DFT results

## HfZrAg₂ (110) [P4mm], t_film = 7.3 Å
r2SCAN results
density of states within about 0.2 eV of the Fermi energy: 0.836 states/eV per atom

## LiO₂ (001) [Pa3̄], t_film = 4.8 Å
HSE06 results
density of states within about 0.2 eV of the Fermi energy: 0.282 states/eV per atom

## FeAl6Si2 [P-62m]
LDA results
density of states within about 0.2 eV of the Fermi energy: 0.317 states/eV per atom

## Ti₃MoRh₂ (101̄0) [P3̄m1], t_film = 11.3 Å
r2SCAN results
density of states within about 0.2 eV of the Fermi energy: 0.555 states/eV per atom

## Sc₅CN₄ [I4/m]
PBEsol results
density of states within about 0.2 eV of the Fermi energy: 0.306 states/eV per atom

## V₄Mo (0001) [R3̄m], t_film = 13.0 Å
LDA results
density of states within about 0.2 eV of the Fermi energy: 1.534 states/eV per atom

## Ti₂SnN, slab model of the (112̄0) surface, thickness: approx. 8 Å, indexing: ordered cell, substitution: Pb for outermost Sn
r2SCAN results
density of states within about 0.2 eV of the Fermi energy: 0.593 states/eV per atom

## La₂Y₄Sn₃O₂ (101) [I4/mmm], t_film = 13.7 Å
r2SCAN+rVV10 results
density of states within about 0.2 eV of the Fermi energy: 0.623 states/eV per atom